## Ag3AuIn8 in No. 98
r2SCAN results
total-energy difference E − E(ordered P422): -0.158 meV per atom